Computed values

We ran DFT-PBEsol on mercury indium gallium selenide (HgInGa$_4$Se$_8$) (P$\bar{4}$2m) (remark: without LO-TO splitting) and found that its highest zone-center phonon is 235 cm-1.
When titanium tantalum carbide (TiTa$_3$C$_2$) (C2/m) is calculated with PET-MAD-S 1.6 (machine-learned potential) (remark: without LO-TO splitting), the highest zone-center phonon is 703 cm-1.
When barium lead bromide (Ba$_4$PbBr$_{10}$) (I4/m) is calculated with PET-OMat-S (machine-learned potential) (remark: without LO-TO splitting), the highest zone-center phonon is 116 cm-1.
We ran DFT-PBEsol on strontium copper lead antimonide (SrCu$_2$PbSb$_2$) (P$\bar{3}$m1) (remark: without LO-TO splitting) and found that its highest zone-center phonon is 191 cm-1.